Q: What does GGA-PBE give for TiWB3 (Cmcm)?
A: The mass density is 9.42 g cm⁻³, the signed distance to the hull of all other phases (positive above) is 0 meV per atom, the energy of cohesion is 7.27 eV/atom and the DOS(EF) is 0.27 per eV per atom.

Task: estimate the GGA-PBE result for Ag3 Cl1 Cr1 O4 (No. 129).
Answer: mass density 5.30 g cm⁻³, signed distance to the hull of all other phases (positive above) 2 meV per atom and energy of cohesion 3.79 eV/atom

Task: estimate the r2SCAN+rVV10 result for As1 K1 S5 Si3 (No. 1).
Answer: mass density 2.62 g cm⁻³ and energy of cohesion 4.15 eV/atom

Task: estimate the r2SCAN meta-GGA result for Hf1 O6 Rb2 Te1 (No. 225).
Answer: mass density 7.15 g cm⁻³, signed distance to the hull of all other phases (positive above) 14 meV per atom and energy of cohesion 4.91 eV/atom

Q: What does r2SCAN+rVV10 give for Cl2 Fe2 O5 Sr3 (No. 139)?
A: The mass density is 4.77 g cm⁻³ and the energy of cohesion is 5.32 eV/atom.

Q: What does GGA-PBE give for CsAgPo (Cmcm)?
A: The mass density is 5.22 g cm⁻³ and the energy of cohesion is 2.38 eV/atom.

Q: What does r2SCAN+D4 give for SbCl3F6 (P21/c)?
A: The mass density is 3.04 g cm⁻³ and the signed distance to the hull of all other phases (positive above) is -11 meV per atom.

Task: estimate the r2SCAN+U+rVV10 result for Cl3 In1 V1 (No. 148).
Answer: mass density 3.37 g cm⁻³ and signed distance to the hull of all other phases (positive above) 46 meV per atom

Q: What does r2SCAN meta-GGA give for Ag1 O2 Sr1 (No. 12)?
A: The mass density is 6.13 g cm⁻³, the signed distance to the hull of all other phases (positive above) is 14 meV per atom and the energy of cohesion is 4.24 eV/atom.

Task: estimate the r2SCAN meta-GGA result for TiNbSn (P63/mmc).
Answer: mass density 7.59 g cm⁻³, energy of cohesion 4.93 eV/atom and DOS(EF) 0.60 per eV per atom

Q: What does GGA-PBEsol give for Au1 Cs3 F6 (No. 12)?
A: The mass density is 5.14 g cm⁻³.

Q: What does r2SCAN+D4 give for C4O4N2SBr2 (C2/c)?
A: The mass density is 2.55 g cm⁻³ and the signed distance to the hull of all other phases (positive above) is 728 meV per atom.